## cubic InP [F-43m], Mn replacing In (Mn_{In}), charge -1, spin 5/2, about Td symmetry, nucleus: P with 4 In at 2.55 to 2.57 Å, 6.43 Å from the atom with the most spin, mean of 12 alike
HSE06 results
remark: the isotropic part lacks core polarization
³¹P principal hyperfine coupling constant (smallest in magnitude): 2.82 MHz
intermediate-magnitude principal value of the ³¹P hyperfine tensor: 2.88 MHz
largest-magnitude eigenvalue of A(³¹P): 4.10 MHz

## 3C-GaP, Si replacing Ga complexed with the Ga vacancy (Si_{Ga}–V_{Ga}), charge -1, spin 1/2, about C1 symmetry, nucleus: P with 3 Ga at 2.35 Å, with the most spin
HSE06 results
remark: the isotropic part lacks core polarization
³¹P principal hyperfine coupling constant (smallest in magnitude): 286 MHz
intermediate-magnitude principal value of the ³¹P hyperfine tensor: 287 MHz
largest-magnitude eigenvalue of A(³¹P): 914 MHz